First-principles data

| formula | space group | case | theory | remark | result |
|---|---|---|---|---|---|
| 4H-SiC | - | complex formed by a carbon monovacancy and aluminum at the silicon position (V$_{C}$–Al$_{Si}$), 4H polytype, charge -2, Cs symmetry, local vibrational mode: the highest of 3, mostly of atoms other than the defect's Al, in a phonon gap | RPBE at r2SCAN's lattice | its lab check passed, but had no case like this | harmonic frequency 691 1/cm |
| NH$_{3}$-facilitated reaction of water with Si(OH)$_{3}$-H that breaks the Si–H bond in aqueous solution | - | associative attack at 1 molar etchant, with 3 more water molecules included explicitly | ωB97M-V/SMD//B3LYP-D4 | this method missed its lab check | electronic energy of the entrance-channel complex relative to the separated-reactant asymptote -46.3 kJ mol⁻¹; electronic energy of TS1 (Si–O bond formation and H transfer) relative to the separated reactants -6.2 kJ mol⁻¹; electronic energy ΔE of the first intermediate (an adduct) with the separated reactants as zero -36.2 kJ mol⁻¹; E$_{el}$(TS2, Si–H cleavage) − E$_{el}$(separated reactants) 15.4 kJ mol⁻¹; electronic energy of the second intermediate (bond cleaved, new group on the central atom) relative to the separated reactants -17.5 kJ mol⁻¹; third-step (H transfer) transition-state electronic energy relative to the reactants at infinite separation -9.3 kJ mol⁻¹ |
| BeSe | F-43m | in shear on (111) along [11-2], other stresses relaxed | DFT-r2SCAN | - | stored elastic energy under 42% shear deformation 283.9 meV atom⁻¹; stored elastic energy under 43.8% shear deformation 302.1 meV atom⁻¹; stored elastic energy under 44.6% shear deformation 311.2 meV atom⁻¹ |
| unfunctionalized NiAl(110) | - | ordered monolayer of the thiol C6HF5S (R-SH → RS* + ½ H2, R = pentafluorophenyl), surface density 2.89 molecules per nm², 1 in each cell | optB88-vdW on rev-vdW-DF2 geometries | this kind of calculation missed its lab check; such changes were mostly too negative; noisy by about 0.05 eV | work function difference (coated minus uncoated) 0.11 eV |
| MoSi$_{2}$ | I4/mmm, #139 | one B atom captured by the Mo monovacancy, B adjacent to 4 Si and 3 Mo | PBEsol on rescaled r2SCAN geometries | not checked against measurements | vacancy trapping energy of interstitial boron neglecting zero-point energy (positive when trapping is favorable) 0.60 eV; trapping energy of interstitial boron at the vacancy (positive if trapping is favourable, including r2SCAN zero-point energy) 0.59 eV |
| amorphous In-Ga oxide (In:Ga = 1:1) | - | O atom (neighbours Ga at 1.94 Å (which has 5 O), Ga at 2.09 Å (6 O), In at 2.22 Å (5 O), In at 2.24 Å (6 O)), defect-free, quenched sample 5 | HSE06 ΔSCF on r2SCAN geometries | not checked against measurements; a learned potential made the glass | O 1s BE shift vs. mean O BE of the defect-free film 0.34 eV |
| gaseous AlH(OSiMe3) | - | name: hydrido(trimethylsiloxo)aluminium | G0W0@ωB97X-D3(BJ)//ωB97X-D3(BJ) | not checked against measurements | BE of occupied level 13 (levels counted from the highest, degeneracies grouped) 22.9 eV; BE of occupied level 14 (levels counted from the highest, degeneracies grouped) 29.5 eV |
| C-type Y$_{2}$O$_{3}$ | - | germanium at the yttrium position (Ge$_{Y}$), 6-fold O-coordinated Y site, mean distance 2.28 Å, total magnetic moment 0 μB for q = +1 and 1 μB for q = 0 | DFT-HSE06 | one charge is never the lowest (negative U); one vibration describes it poorly; the host also self-traps holes; such values missed their lab check | emission linewidth at 0 K for hole capture by the 0 charge state 0.46 eV |
| hexagonal BN | - | complex formed by magnesium at the boron position and a boron antisite on the nitrogen site (Mg$_{B}$–B$_{N}$), at the measured lattice, charge 0, spin 1/2, about C1 symmetry, nucleus: N with 3 B at 1.45 Å, 3.09 Å from the atom with the most spin | r2SCAN on HSE06 geometries | in a test radical the isotropic part was over 25% off the all-electron value | a$_{iso}$(¹⁴N) 4.68 MHz; ¹⁴N dipolar HFCC A$_{dip}$ (A∥ = A$_{iso}$ + 2A_dip) 1.23 MHz |
| the aqueous cleavage of the Si-Ge bond of SiH2(GeH3)-GeH3 (a cluster model of SiGe) by F⁻ with NH4⁺ | - | 3 further explicit waters, etchant at 1 mol/L, its parts already together, an alternative to the lowest path found, associative path | ωB97M-V/C-PCM//B3LYP-D4 | this method missed its lab check; rough, as a constrained structure stands in for a saddle; ωB97M-V's barriers for Ge and SiGe are far above those from measured etch rates | activation free energy at 25 °C (largest rise from the reactants or any earlier minimum) 92.2 kJ mol⁻¹ |
| gaseous CdS | - | name: cadmium monosulfide | binary-encounter-Bethe (BEB) theory on G0W0 levels//ωB97X-D3(BJ) | not checked against measurements | electron-impact total ionization cross section (TICS) at 70 eV 10.0 Å²; electron-impact total ionization cross section (TICS) at 100 eV 9.38 Å²; electron-impact total ionization cross section (TICS) at 200 eV 7.25 Å²; electron-impact total ionization cross section (TICS) at 500 eV 4.27 Å²; electron-impact total ionization cross section (TICS) at 1000 eV 2.60 Å² |
| amorphous indium gallium oxide with an atomic In:Ga ratio of 2:1 | - | In atom (neighbours O at 2.06, 2.08, 2.10, 2.18 and 2.18 Å; nearest metal Ga at 3.01 Å; 3.03 Å from the defect) at interstitial H (charge +1; as a hydroxyl; nearest metals In at 2.5 Å, In at 2.6 Å, In at 2.8 Å, Ga at 2.9 Å and In at 3.0 Å) | HSE06 on r2SCAN geometries | such values missed their lab check, which had only other elements; a learned potential made the glass; includes a lasting rearrangement of the glass | ¹¹⁵In nuclear quadrupole coupling constant (C_Q) 353 MHz; EFG asymmetry parameter η 0.32 |
| a free-standing (100) film of 7 cation layers cut from rock salt (Fm-3m) MgO | - | 3×3 cell, bare, doped with 1 Zn for Mg per 79 Å² cell, dopants in the outermost cation layer | one-shot HSE06 on r2SCAN+rVV10 orbitals and geometries | not checked against measurements | solution energy (taking up wurtzite ZnO and giving off rock-salt MgO) 0.021 eV per Zn |
| diamond cubic Si | Fd-3m | Ir on Si's site, net spin 0 μB at charge +1 and 1 μB at charge 0 | r2SCAN + one-dimensional multiphonon theory with HSE06 coupling | the carrier changes its orbital on the way; from an extrapolated curve; other routes probably dominate; such values missed their lab check badly, and real capture can be far faster | direct MPE hole capture cross section at room temperature (initial charge 0) 7.2e-18 cm² |
| amorphous indium gallium zinc oxide with an atomic ratio of In:Ga:Zn = 5:1:6 | - | O atom (bonded to 4 Zn; 2.99 Å from the defect) at an O vacancy holding one H (charge -1; as H on metal; the missing O was bonded to 1 In and 2 Zn; nearest metals Zn at 1.9 Å, Zn at 2.0 Å, In at 2.4 Å, In at 2.7 Å and Zn at 2.8 Å) | HSE06 on r2SCAN geometries | such values missed their lab check; a learned potential made the glass; metals trap two of the electrons, and in HSE06 such forms are almost never as stable as charge +1 | electric quadrupole coupling constant C_Q of the O-17 nucleus -1.57 MHz |
| beta-Ga2O3 | C2/m | Li on Ga's site next to interstitial Li, charge 0, spin 1/2, on the Ga site with 4 O at a mean 1.84 Å, about C1 symmetry, nucleus: O with 2 Ga at 1.88 to 2.00 Å and 1 Li at 1.90 Å, with the most spin | r2SCAN on HSE06 geometries | a lower, rearranged state exists; in a test radical the isotropic part was over 25% off the all-electron value | isotropic part of the ¹⁷O hyperfine tensor -105 MHz; electron–nuclear dipolar coupling constant T for ¹⁷O (A∥ = A$_{iso}$ + 2T) -111 MHz |
| rock salt AlN with Sr on 4.17% of the cation sites and Ge on 4.17% of the cation sites | - | stress-free, one quasi-random Al44Sr2Ge2N48 cell | HSE06 on r2SCAN+rVV10 geometries | the same calculation in r2SCAN+rVV10 missed its lab check | relative energy with respect to the wurtzite phase 414.6 meV per formula unit |
| interstitial H in amorphous In-Mg oxide (In:Mg = 5:1) | - | mean over samples, Fermi level at the conduction band minimum, against ½H2 | HISS | a learned potential made the glass; the activation energy is too high, to judge by measurements on In-Ga-Zn oxides | E$_{f}$ + E$_{m}$ (lowest formation energy, long-range migration barrier), q = +1 0.20 eV |
| Al$_{3}$Sc | Pm$\bar{3}$m, #221 | L1₂ structure, uniaxial deformation normal to (100) with the transverse lattice parameters held fixed | RPBE | past the first instability in r2SCAN | true stress at 33% tensile strain 16.2 GPa; true stress at 36% tensile strain 15.8 GPa |
| polar orthorhombic (Pca21) Hf0.5Zr0.5O2 with C on 3.12% of the anion sites and compensating vacancies on 3.12% of the O sites | - | stress-free, one quasi-random Hf16Zr16C2O60 cell, single domain, axis 1 the long one and 3 along the polarization as counted from fluorite | DFT (LDA) | not checked against measurements | piezoelectric charge coefficient (d33) -1.5 pm/V; piezoelectric charge coefficient (d31) 0.6 pm/V; piezoelectric charge coefficient (d32) -2.1 pm/V; piezoelectric charge coefficient (d15) 0.9 pm/V; piezoelectric charge coefficient (d24) 13.2 pm/V; film piezoelectric modulus d33,f under substrate clamping, along c -2.08 pm/V |
| OH-terminated amorphous InGaZnO$_{4}$ (6.9 OH nm⁻²) | - | gain peak (mostly the O-H stretch of weakly hydrogen-bonded OH bonded to Ga and In) in the infrared difference spectrum (after less before, reacting groups only, field normal to the surface, 20 cm-1 line width) of the step O-H* + Si(OEt)4 → O-Si(OEt)3* + EtOH, lateral cell size 1.2 nm² | r2SCAN+rVV10 | such values missed their lab check in r2SCAN+rVV10; one small patch, and a learned potential made the glass; the product may have lower forms | harmonic vibrational frequency 3732 1/cm |
| the gas-phase reaction Mo(MeCp)(CO)(NO) + Si(OH)3(Si(OH)3) → Mo(Si(OH)3)2(MeCp)(CO)(NO) | - | second reactant: a molecular model of an oxygen vacancy, which is an Si-Si bond; surface modeled: silica | ωB97X-D3(BJ) | another of the model's groups binds in the highest saddle, which may lie too low | activation entropy at 298 K and 1 bar relative to the separated reactants on the singlet surface -232.8 J/(mol K); change in zero-point energy on going from the free reactants to the singlet transition state 8.8 kJ mol⁻¹ |
| gaseous Nb(OMe)2 | - | name: dimethoxoniobium | G0W0@ωB97X-D3(BJ)//ωB97X-D3(BJ) | not checked against measurements | BE of occupied level 1 (levels counted from the highest, degeneracies grouped) 6.9 eV; BE of occupied level 2 (levels counted from the highest, degeneracies grouped) 7.1 eV; BE of occupied level 3 (levels counted from the highest, degeneracies grouped) 10.5 eV; BE of occupied level 4 (levels counted from the highest, degeneracies grouped) 11.2 eV; BE of occupied level 5 (levels counted from the highest, degeneracies grouped) 14.4 eV; BE of occupied level 6 (levels counted from the highest, degeneracies grouped) 15.4 eV |
| pre-reactive complex for the protonolysis reaction TiCl$_{4}$ + CH$_{3}$SH → Ti(CH$_{3}$S)Cl$_{3}$ + HCl in the gas phase | - | spin multiplicity 1 | ωB97X-D3(BJ) | - | hydrogen–chlorine distance for the bond that the reaction forms 3.18 angstrom; Mayer bond index of the H-Cl bond that the reaction creates 0.00 |
| Cl on an inner site of S in free-standing monolayer TiS3 | - | - | r2SCAN+rVV10 | depends on the cell's size; a carrier spreads over the cell; not checked against measurements | neutral formation energy from Cl$_{2}$ gas and α-S -0.58 eV |
| ordered Hf$_{0.5}$Zr$_{0.5}$O$_{2}$ | Pc, #7 | sulfur at the oxygen position (S$_{O}$), O site, 2 Hf + 1 Zr neighbours at a mean 2.11 Å, net moment 1 μB at charge +1 and 0 μB at charge 0 | DD-r2SCAN + one-dimensional multiphonon theory with HSE06 coupling | one charge is never the lowest (negative U); the host also self-traps holes; from an extrapolated curve; such values missed their lab check badly, and real capture can be far faster | direct MPE hole capture cross section at room temperature (initial charge 0) 7.2e-18 cm² |
| β-Si$_{3}$N$_{4}$(0001) passivated by 6.0 NH$_{2}$ and 6.0 NH per nm² | - | etch step (*N)2(*NH)SiF + HF(g) + H2O(g) → (*N)(*NH)SiF2 + *NH + H2O(g) (HF breaking the Si-N back bond (to *N), with H2O as the proton's relay), lateral cell area of 1.50 nm² | ωB97M-V//r2SCAN+rVV10 with a CCSD(T) cluster correction | not checked against measurements; a better way to the gas may need less | product desorption energy 0.43 eV |
| 2D heterojunction of monolayer GaS and polar α-In$_{2}$Se$_{3}$-structured monolayer Ga$_{2}$Te$_{3}$ | - | 2×2 GaS on the tetrahedral side of a √3×√3 polar layer strained to match, 30° twist, P toward GaS | optB86b-vdW | not checked against measurements; sensitive to the choice of valence shells | binding energy between the layers 15.56 meV/Å^2; vertical separation between the closest atomic planes of neighboring layers 3.580 angstrom |
| TiAlN$_{2}$ | I4$_{1}$/amd, #141 | interstitial iodine (I$_{i}$), kick-out configuration with I on the N site, in equilibrium with 1 bar I2, provided no compound precipitates | PBEsol on rescaled r2SCAN geometries | not checked against measurements; the small cell strains the interstitial, raising its energy | log₁₀ c$_{eq}$ (dissolved I atoms per host atom, T = 100 °C) -187.8; log₁₀ c$_{eq}$ (dissolved I atoms per host atom, T = 400 °C) -106.4; log₁₀ c$_{eq}$ (dissolved I atoms per host atom, T = 800 °C) -68.5 |
| MoCl5 adsorbed on Mo(110) precovered with 10.7 CO per nm² | - | 1.12 nm² cell | rev-vdW-DF2 | an adsorbed state may be short-lived; only a state on top of the layer, and a chemisorbed one may have been missed; it may split as it lands | longest molybdenum-chlorine bond length in the adsorbate 2.31 angstrom |
| a free-standing (-111) film of 6 cation layers cut from monoclinic (P21/c) Hf0.5Zr0.5O2 | - | Hf and Zr in alternate planes, with 2 H2O taken up on each face, doped with 1 Si for Hf per 44 Å² cell, dopants in the second cation layer at the face with the higher vacuum level before doping | r2SCAN on r2SCAN+rVV10 geometries | the same calculation in r2SCAN+rVV10 missed its lab check | dopant segregation energy referenced to the film's central layers (negative when segregation is favoured) -0.363 eV per Si |
| unfunctionalized RuO$_{2}$(110) | - | ordered monolayer of the amine C8H19N (R-NH2 → RNH2*, R = octyl), surface density 3.4 molecules per nm², 2 in each cell | BEEF-vdW on rev-vdW-DF2 geometries | not checked against measurements; r2SCAN+rVV10's magnetism here may be an artefact; without spin, though the layer may be magnetic | energy of reaction per attached molecule starting from the unfunctionalised substrate and the gas (negative if downhill) -1.86 eV |